Calculations on a C atom (in C2H5Ga; bonded to 3 H and C) of the adsorbed product of the step O-H* + O-GaEt2* → (O)2GaEt* + C2H6 (earlier: GaEt3 binds at O-H and loses Et as C2H6) on hydroxylated β-Ga₂O₃(010) at a terminal OH coverage of 5.8 nm⁻² and a bridging OH coverage of 5.8 nm⁻² (θ = 0.73 nm⁻²) with HSE06 ΔSCF on r²SCAN+rVV10 geometries (remark: not checked against measurements; the product may have lower forms) yield a core-level C 1s binding-energy shift (relative to C bonded to 3 H and C in gaseous GaEt3) of -0.93 eV.
With PBEsol + defect scattering theory, we obtain for the (Nᵢ–v_Zr) defect complex in zirconium trialuminide (Al₃Zr) in Pm-3m, cubic (remark: not checked against measurements) a residual resistivity in the dilute limit of 19.7 μΩ cm per at.%.
With HSE06, we obtain for the (B_Ga–Hᵢ) defect complex in zinc-blende gallium arsenide in F-43m, cubic (charge 0, spin 1/2, about C3v symmetry, nucleus: H with 1 B at 1.23 Å, part of the defect, 2.02 Å from the atom with the most spin) an isotropic ¹H hyperfine coupling a of 38.6 MHz, an axial ¹H hyperfine coupling b (A∥ = a + 2b) of 21.3 MHz, a net spin on the atom (in its Voronoi cell) of 0.121 electrons, a net s spin on the atom (in its PAW sphere) of 0.011 electrons and a net p spin on the atom (in its PAW sphere) of 0.011 electrons.
With r²SCAN, we obtain for the Ptᵢ defect in ordered Mg₀.₅Zn₀.₅O in Pmc2₁, orthorhombic (chemically ordered alloy) (remark: the spin is unsure; a lower state may be missing; this charge state isn't settled) a local moment on the Pt atom (charge +1, in its PAW sphere) of 0.62 μB.
Calculations on the ligand transfer O* + COCl2 → O-COCl* + Cl*, which hands Cl to a top Al atom (originally bonded to 3 O) on bare α-Al2O3(0001) (1.37 nm² cell) with r²SCAN+rVV10 (remark: not checked against measurements; includes a rearrangement of the surface) yield a reaction energy (from the separated reactants to the product) of -2.46 eV.
Calculations on a Si dangling bond (backed by three Si) near the interface of SiO2 on Si0.75Ge0.25(001) strained to Si (0.8 Å into the Si0.75Ge0.25 from interface 2, total charge +1, reaction: Si-H → H in one of that atom's back bonds) with HISS + transition-state theory with a kT/h prefactor (remark: one path at one site in one model; the products have a lower arrangement; the same calculation in HSE06 missed its lab check) yield a log10 of the zero-point-corrected reverse rate per second (at 125 °C) of 9.6 and a log10 of the zero-point-corrected reverse rate per second (at 400 °C) of 11.2.
Calculations on 2H-MoSe2 (P63/mmc) with S on 2.08% of the Se sites (6.7×10²⁰ cm⁻³) (bulk layered crystal, periodic array of neutral dopants, at the undoped r2SCAN+rVV10 lattice, no spin-orbit coupling) with LAK on r²SCAN+rVV10 geometries (remark: not checked against measurements) yield a shift of the valence band edge on doping (aligned at the host's cores) of 0.007 eV, a spectral weight kept by the valence band edge of 100 %, a share of the valence band edge on S of 0.7 %, a shift of the conduction band edge on doping (aligned at the host's cores) of 0.006 eV, a spectral weight kept by the conduction band edge of 99 % and a share of the conduction band edge on S of 0.4 %.
With TASK on r²SCAN+rVV10 geometries, we obtain for a shorted capacitor of polar (Pca21) Hf0.5Zr0.5O2 (111) between Pt(111) electrodes (6 cation planes thick, ordered alloy, fcc Pt strained to fit the film, abrupt single-domain model, polarization counted from cubic fluorite, with Nb in place of all the outermost cations and 1/2 O added for each outermost cation at its top interface, at the bottom electrode) (remark: the same calculation in r2SCAN+rVV10 missed its lab check; an electrode reconstructed; rough, as the potential in the film isn't linear; includes any change in the interface's bonding) a change in the electron barrier on polarization switching (pointing away from the electrode minus toward it) of 0.10 eV.
Calculations on the P21/c monoclinic phase of Hf₀.₇₅Zr₀.₂₅O₂ with Al dopants at 6.25% of cation sites and charge-neutralizing O vacancies at 1.56% of sites (unstressed, disorder represented by a single Hf₂₃Zr₇Al₂O₆₃ quasirandom cell) with HSE06 (remark: not checked against measurements) yield a mean optical permittivity of 4.23.
With RPBE, we obtain for the Pd_Fe defect in bcc iron a local moment on the solute of 0.5 μB and a change in the total moment from the defect of 1.2 μB.
With HSE06, we obtain for interstitial C near the interface of SiO2 on the polar faces of 4H-SiC (model 3) (4.8 Å into the amorphous SiO2 from interface 1, the Si face, (0001), of 4H-SiC against SiO2, bonded to 1 O + 1 Si at charge +2, bonded to 1 O + 2 Si at charge -2) (remark: one site in one model; its depth differs with its charge) a net spin moment (charge state -2) of 0.00 μB, a length of the C atom's shortest bond, to O (charge state -2) of 1.378 Å, an intrinsic atomic orbital (IAO) charge of the C atom (charge state -2) of -0.66 e and a largest Hirshfeld spin of one atom, on C (charge state -2) of 0.26 μB.
With r²SCAN+rVV10, we obtain for the etch step F(g) → F (on its neighbour Ge), with none of the surface's bonds parted (the first reaction of F• near the Ge-Ge back bond of (*Ge)(*Si)GeF2; once the site has reacted with 1 F2) on Si0.5Ge0.5(100)-(2×1), with one F on each dimer atom (near the site: one Ge atom starts bonded to Si at 2.37, Ge at 2.43, Ge at 2.44, Ge at 2.45 Å, 1.22 nm² cell) (remark: its electronic state is in doubt; one random arrangement of the alloy) a zero-point correction to the reaction energy (from the separated reactants to the product) of 0.03 eV.
With HSE06, we obtain for the Y_Ge defect in α-quartz germanium dioxide in P3₁21, trigonal (charge 0, spin 1/2, about C1 symmetry, nucleus: O with 1 Ge at 1.81 Å and 1 Y at 2.48 Å, with the most spin) (remark: a lower, rearranged state exists) an isotropic ¹⁷O hyperfine coupling a of -45.0 MHz, an axial ¹⁷O hyperfine coupling b (A∥ = a + 2b) of -135 MHz, a quadrupole coupling eQVzz/h of ¹⁷O of -14.2 MHz, a field-gradient asymmetry η of 0.81, a net spin on the atom (in its Voronoi cell) of 0.925 electrons and a net s spin on the atom (in its PAW sphere) of 0.012 electrons.
With ωB97X-D3(BJ), we obtain for the insertion BCl₃(g) + SiHCl(g) → BCl₂SiHCl₂(g) a B-Cl distance (reacting bond in the first reactant) of 1.74 Å, a B-Cl Mayer bond order (reacting bond in the first reactant) of 1.33 and a Hirshfeld charge on the B in the first reactant of 0.16 e.
With transition-state theory with Eckart tunneling on ωB97M-V//ωB97X-D3(BJ), we obtain for the gas-phase protolysis Ni(CH2CHCH2)Cp + CH3CH2OH → Ni(CH2CHCH2)(CH3CH2O) + CpH (remark: this method missed its lab check on rates) a log10 of the reaction probability per collision (100 °C, high-pressure limit) of -17.9, a log10 of the reaction probability per collision (200 °C, high-pressure limit) of -14.9, a log10 of the reaction probability per collision (300 °C, high-pressure limit) of -13.2 and a log10 of the reaction probability per collision (400 °C, high-pressure limit) of -12.0.
With r²SCAN-D4//ωB97X-D3(BJ), we obtain for the gas-phase dissociative electron attachment e⁻ + Cu(nacnac)(SMe2) → Cu(SMe2)⁻ (as loosely held pieces) + nacnac (nacnac: N,N'-dimethyl-2,4-pentanediiminato) (remark: not checked against measurements; a ground state's spin is unsure) a thermochemical threshold energy at 0 K of 3.33 eV.
With PW6B95-D3(BJ)//ωB97X-D3(BJ), we obtain for the gas-phase protolysis Sc(CH3O)2Br + CH3OH → Sc(CH3O)3 + HBr (remark: the same calculation in ωB97M-V missed its lab check on transition metals' reaction enthalpies) a reaction enthalpy at 298 K of 48.9 kJ/mol.
With r²SCAN, we obtain for Ti substitutional for Si at the C11b MoSi₂ (211) twin boundary (replacing the most tightly squeezed silicon atom, one solute atom for every 0.85 nm²) (remark: not checked against measurements) a segregation energy from a substitutional site in bulk MoSi2 (negative if bound) of -0.20 eV.
With RPBE//rev-vdW-DF2, we obtain for the reaction Ru(cyclo[CCHCHCHCH])* → Ru* + cyclo[CCHCHCHCH]* on Ru/Si-terminated CsCl-type RuSi(110) precovered with 14.4 Si per nm² (0.97 nm² surface supercell) (remark: this method puts whole depositions too far uphill; the surface itself rearranges; the layer rearranges into a higher form than its reference, and a lower one may exist; an adsorbed state may be short-lived) a reaction energy (each species adsorbed separately) of 0.32 eV.
Calculations on a bilayer of BiTeI (Te-Bi-I from the bottom) in AbC AcB stacking (sites labeled bottom to top, uppercase for anions and lowercase for cations) with r²SCAN+rVV10 (remark: not checked against measurements) yield an electrostatic potential step (vacuum above minus below) of -792.0 mV and an electron transfer from the lower layer to the upper of 0.79 ×10¹² cm⁻².
With HSE06 on r²SCAN geometries, we obtain for a Ga atom (bonded to 4 O at 1.82 to 1.91 Å) (the higher in coupling of 2 such) in a-GaZnO (Ga:Zn = 1:1) (pristine structure from quench run 3) (remark: such values missed their lab check; a learned potential made the glass) a quadrupole coupling C_Q of ⁷¹Ga of 17.9 MHz.
Calculations on the transition state of the gas-phase silylation TaBr5 + Si2Cl6 → Ta(SiCl3)Br4 + SiBrCl3 (singlet path) with ωB97X-D3(BJ) yield a Ta-Br distance (breaking bond) of 2.80 Å, a Ta-Br Mayer bond order (breaking bond) of 0.44, a Si-Si distance (breaking bond) of 2.73 Å, a Si-Si Mayer bond order (breaking bond) of 0.49, a Ta-Si distance (forming bond) of 3.28 Å and a Ta-Si Mayer bond order (forming bond) of 0.21.
With DD-r²SCAN, we obtain for the (Al_Si–Al_Si) defect complex in 4H-silicon carbide (at two h-type Si lattice sites, spin moment 1 μB in the -1 charge state and 0 μB in the -2 charge state) (remark: the pair isn't bound at some charges; such values missed their lab check) an emission width at 0 K (electron capture at charge -1) of 0.42 eV and an emission width at 0 K (hole capture at charge -2) of 0.32 eV.
With rev-vdW-DF2, we obtain for atomic F on the W(100) surface (1.2 F atoms/nm², most stable site) a height of F above the clean surface's top atoms of 2.01 Å, a distance from F to the nearest W of 1.92 Å and a Bader charge of F of -0.66 e.
Calculations on an O atom (bonded to 3 In at 2.11 to 2.18 Å) in a-InGaO (In:Ga = 2:1) (pristine structure from quench run 7) with HSE06 on r²SCAN geometries (remark: such values missed their lab check; a learned potential made the glass) yield a quadrupole coupling C_Q of ¹⁷O of 6.30 MHz.
Calculations on the ligand transfer F* + SiCl(CH3)3 → Cl* + SiF(CH3)3, which hands Cl to a top Sc atom (originally bonded to 5 F) on fivefold-coordinated site on ScF₃(100) (surface unit cell of 1.62 nm²) with rev-vdW-DF2//r²SCAN+rVV10 (remark: not checked against measurements) yield an adsorption energy before reaction (negative if bound) of -0.89 eV, a reaction energy (from the separated reactants to the separated products) of -0.23 eV, a reaction energy (from the separated reactants to the adsorbed products, before desorption) of -0.94 eV and a desorption energy of the gaseous product of 0.71 eV.
Calculations on the metal with the most spin at an O vacancy holding one H (charge 0; with one electron trapped on metals) in a-GaZnO (Ga:Zn = 1:2) with HSE06 on r²SCAN geometries (remark: not checked against measurements; a learned potential made the glass; the isotropic part lacks core polarization; such forms are almost never the stable ones; some sites may ionize in a larger cell; some sites aren't minima in HSE06) yield an isotropic ⁶⁷Zn hyperfine coupling (mean over 8 sites where that is Zn) of 460 MHz, an isotropic ⁶⁷Zn hyperfine coupling (lowest of 8 sites where that is Zn) of 304 MHz, an isotropic ⁶⁷Zn hyperfine coupling (highest of 8 sites where that is Zn) of 723 MHz and a scatter (1σ) of the isotropic ⁶⁷Zn hyperfine coupling (over 8 sites where that is Zn) of 172 MHz.
With r²SCAN+rVV10, we obtain for Zr single atom on a free-standing 1H-WS₂ monolayer with a single O-for-S substitution in the top S layer (remark: not checked against measurements; assumes that the spin changes freely) a barrier to pass through the sheet from where it lands (from above) of 3.81 eV and a barrier to pass through the sheet from where it lands (from below) of 2.69 eV.
Calculations on an O atom (bonded to 4 In; 2.48 Å from the defect) at an O vacancy (charge 0; the missing O was bonded to 4 In; nearest metals In at 1.4 Å, In at 2.1 Å, In at 2.2 Å, In at 2.5 Å and In at 3.8 Å) in amorphous In-Ga-Zn oxide (In:Ga:Zn = 10:1:1) with r²SCAN (remark: not checked against measurements; a learned potential made the glass; it may ionize in a larger cell; with the core hole its sign may differ) yield an initial-state O 1s binding-energy shift (relative to its element's mean in the defect-free film) of 0.53 eV and an initial-state O 1s binding-energy shift (relative to the same atom without the defect) of 0.29 eV.
Calculations on the reaction ScCp2Cl* → ScCpCl* + (Cp)* on Al/Sc-terminated Al3Sc(111) precovered with 5.4 C2H5 per nm² (2.03 nm² surface supercell) with harmonic transition-state theory on rev-vdW-DF2 (remark: this method missed its lab check on clean surfaces' barriers; the layer rearranges into a higher form than its reference, and a lower one may exist; may be too fast, as any rise to the separated fragments isn't counted; DFT didn't follow the whole path) yield a log10 of the forward rate constant in s⁻¹ (200 °C) of -16.6, a log10 of the forward rate constant in s⁻¹ (300 °C) of -11.4, a log10 of the forward rate constant in s⁻¹ (400 °C) of -7.8 and a log10 of the reaction probability per collision from the gas (300 °C, if the layer doesn't block it) of -23.6.
With ωB97M-V//ωB97X-D3(BJ), we obtain for the gas-phase protolysis WCl2F4 + HCl → WCl3F3 + HF (remark: this method missed its lab check on transition metals' reaction enthalpies) a reaction enthalpy at 298 K of 41.9 kJ/mol, a Gibbs energy of reaction at 100 °C and 1 bar of 38.6 kJ/mol, a Gibbs energy of reaction at 200 °C and 1 bar of 37.8 kJ/mol, a Gibbs energy of reaction at 300 °C and 1 bar of 36.9 kJ/mol and a Gibbs energy of reaction at 400 °C and 1 bar of 36.1 kJ/mol.
Calculations on the reaction Rh(acac)3(g) + 9 N2H4(g) → Rh(s) + 6 CO(g) + 21/2 H2(g) + 9 N2(g) + 9 CH4(g) (acac: acetylacetonate) with RPBE//rev-vdW-DF2 (remark: this method missed its lab check, putting depositions too far uphill) yield an electronic reaction energy of -6.97 eV, a reaction free energy with each gas at 1 bar (200 °C) of -27.11 eV, a reaction free energy with each gas at 1 bar (300 °C) of -30.47 eV and a reaction free energy with each gas at 1 bar (400 °C) of -33.85 eV.